First-principles data

We ran DFT-HSE06 on Hg3Be2Se4Te (Imm2) (on the lattice of Cd3Be2Se4Te) and found that its calculated band gap is 0.60 eV.
We ran DFT-PBEsol on Ga₃Al₂PSb₄ (#160) (-2.4% uniaxial strain along [11-20]) and found that its calculated band gap is 0.00 eV.
We ran DFT-HSE06 on NbW₄Mo₅ (#123) and found that its calculated band gap is 0.00 eV.
When vanadium aluminum carbide MAX phase (-2.4% biaxial strain in the (11-20) plane, other dimensions held) is calculated with vdW-DF2, the calculated band gap is 0.00 eV. As measured, unstrained V2AlC (MAX phase, P63/mmc) has a band gap of 0 eV (a metal, no gap).
When Ti₄MoCo (#65) is calculated with HISS+SOC, the calculated band gap is 0.00 eV.
When Ti₅Co₂ (#15) is calculated with r2SCAN+rVV10, the calculated band gap is 0.00 eV.
When HfZr₃S₃Se₅ (#8) (+3% shear strain between [010] and [100]) is calculated with HSE06+D3, the calculated band gap is 1.10 eV.
When Pt₂GeSi (#26) is calculated with DFT-r2SCAN, the calculated band gap is 0.00 eV.
We ran DFT-HSE06 on Zr₂N₂Te (#71) (+2% biaxial strain in the (001) plane) and found that its calculated band gap is 0.91 eV.
When Hf₂Sn₂S₇Se (#156) is calculated with GW (G₀W₀@r2SCAN), the calculated band gap is 1.68 eV.
We ran SOGGA on Li₂MnCl₄ (#121) (+2.4% biaxial strain in the (001) plane) and found that its calculated band gap is 2.78 eV.
When GdYP₂ (#166) is calculated with DFT-PBEsol, the calculated band gap is 0.00 eV.
When WTiCrC₃ (#187) (P-6m2 order with 14% unlike pairs) is calculated with DFT-HSE06, the calculated band gap is 0.00 eV.
When Rb₂Ge₂PAs (#156) is calculated with DFT-HSE06, the calculated band gap is 0.97 eV.
When Co₂Ag₃Ni₃ (#38) is calculated with DFT-HSE06, the calculated band gap is 0.00 eV.
When ScPtAuCu (#47) (on the lattice of ScPtNiCu) is calculated with DFT-r2SCAN, the calculated band gap is 0.00 eV.
We ran DFT-HSE06 on Be3SeTe2 (Cc) and found that its calculated band gap is 2.82 eV.
We ran r2SCAN+SOC on vanadium dioxide (#225) (on the lattice of WO2) and found that its calculated band gap is 0.00 eV. In the lab, unstrained VO2 (monoclinic M1, P21/c) shows a band gap of 0.7 eV (approximate, insulating phase below 68 C).
We ran DFT-HSE06 on BeMnO₂ (#122) (remark: not the ground state) and found that its calculated band gap is 2.90 eV.
We ran DFT-HSE06 on TaAg (#221) and found that its calculated band gap is 0.00 eV.
When Ag₂ZnGa₂S₅ (#8) (on the lattice of Ag2ZnIn2S5) is calculated with GW (G₀W₀@r2SCAN), the calculated band gap is 1.40 eV.
When BaLa₂O₄ (#63) (+1.5% uniaxial strain along [100]) is calculated with evGW0@r2SCAN, the calculated band gap is 4.15 eV.
We ran DFT-HSE06 on W₃Mo₃Ni₂ (#99) (+4.5% shear strain between [001] and [110]) and found that its calculated band gap is 0.00 eV.
We ran DFT-PBEsol on CrMnSb₂O₈ (#65) (+1.5% shear strain between [010] and [100]) and found that its calculated band gap is 0.00 eV.